DFT results

PBEsol ΔSCF on r2SCAN+rVV10 geometries run on bare Si(100) p(2×2) surface with tilted dimers, N atom (in C2H6N; bonded to 2 C, and to Si of the surface) of reacted SiH(NMe2)3 (split into C4H13N2Si (on Si) and C2H6N (on Si)), adsorbed at a surface density of 0.85 × 10¹⁴ per cm² (remark: not checked against measurements; other products may be lower) finished: core-level N 1s binding-energy shift (relative to N bonded to 2 C and Si in gaseous SiH(NMe2)3) = -0.48 eV
PBEsol ΔSCF on r2SCAN+rVV10 geometries run on (2×2)-O/Ru(0001) (0.25 ML, hcp hollow), N atom (in C6H18N3Ti; bonded to 2 C and Ti, and to Ru of the surface) of the adsorbed product of the step Ti(NMe2)4 → Ti(NMe2)3* + NMe2*, adsorbed at a surface density of 0.99 × 10¹⁴ per cm² (remark: not checked against measurements; the product may have lower forms) finished: core-level N 1s binding-energy shift (relative to N bonded to 2 C and Ti in gaseous Ti(NMe2)4, after adding the adsorbate-free surface's work function) = 0.63 eV